First-principles data

An O atom (bonded to 1 In, 2 Ga and 1 Zn; 3.07 Å from the defect) at an O vacancy holding one H (charge +1; as H on metal; the missing O was bonded to 1 In, 1 Ga and 1 Zn; nearest metals Ga at 2.0 Å, In at 2.1 Å, Zn at 2.7 Å, In at 3.1 Å and Ga at 3.4 Å) in InGaZnO4 quenched into the amorphous state at 270 K ps⁻¹ was studied in LAK on r2SCAN geometries (remark: such values missed their lab check; a learned potential made the glass), where its ¹⁷O quadrupole coupling C_Q (eQV_zz/h) equals -1.99 MHz.